crystal	space group	system	functional	remark	result
MnPd	P4/mmm	at a pressure of 12 GPa	WC	not the ground state	theoretical bandgap energy 0.0 eV
alpha-O₄Sr₂V	-	-	DFT (r2SCAN)	-	enthalpy of formation -3.1 eV/atom
Li₄NbO₁₂Ta₃	Im-3m	-	DFT (r2SCAN)	doubtful	hole effective mass (harmonic mean over directions) 1.610 m_0
As₃GaIn₃P	P3m1	ε_biax = -0.75% in the (0001) plane	rMS-RPBEl	-	strain-induced change in total energy 1.288 meV per atom; direction-averaged in-plane stress σip (positive for tension) -1.130 GPa